formula & case & functional & remark & energy of the same dissociation (from the separated reactants to its lowest product found, which may be bonded otherwise than in the equation) [eV] \\
\hline
amorphous Al$_2$O$_3$ with a surface F coverage of 7.2 nm⁻² & etch step HCl(g) → Cl (on 1 Al) + H (on 1 O), with the surface's O-Al and O-Al parted (HCl splitting its H-Cl bond, starting over Al and O), 1.11 nm² surface cell & r2SCAN+rVV10 & not checked against measurements; one patch of a glass that a learned potential made; other bonds change too; the surface is metastable, as it has a lower form & -1.58 \\